{"formula": "cesium osmiamate", "sg": "Pnma, no. 62", "xc": "HSE06", "calculated direct band gap [eV]": 4.40}